Crystal  Symmetry  System  Theory  Heat of formation [eV per atom]
hexagonal ReWC  P63/mmc, No. 194  no spin  r2SCAN  0.04